Simulation summary

[DFT (LDA)] V2Ti2CN in C2/m, No. 12: computed band gap = 0.0 eV
[AM05] WTa2HfC4 in R3m, No. 160, -3% equibiaxial strain in (0001): density of states N(E) averaged over approximately EF ± 0.4 eV = 0.301 states/eV per atom
[DFT-r2SCAN] Ti2ZrHfO8 in C2/m, No. 12, +1% equibiaxial strain in (100): hole conductivity effective mass (directional harmonic mean) = 1.969 m_0, strain energy = 2.214 meV/atom, average in-plane stress (tensile positive) = 3.252 GPa
[PBE0@PBE] Ga7InSe7S in P3m1, No. 156, uniaxially strained by -1% along [11-20]: computed direct gap Eg,dir = 2.201 eV
[DFT-PBEsol] Pt2CoMn in Pmmm, No. 47, uniaxially strained by -1.2% along [100]: largest Co–ligand distance in the first coordination shell = 2.695 Å, strain averaged over the two transverse directions = 0.300 %
[DFT-PBEsol] Ti2ThO6 in C2/c, No. 15, under uniaxial strain of +1% in the [010] direction, other dimensions fixed: computed direct gap Eg,dir = 3.371 eV
[revPBE] NbTaCN in P4/mmm, No. 123, +2.4% equibiaxial strain in (100): density of states N(E) averaged over approximately EF ± 0.2 eV = 0.404 states/eV per atom, average Fermi velocity = 8.281 10⁵ m/s
[DFT-PBEsol] 21R-SiC, +2% equibiaxial strain in (0001): computed band gap = 1.6 eV [measured: unstrained SiC (21R, R3m): band gap = 2.86 eV (exciton energy gap, at 4.2 or 6 K)]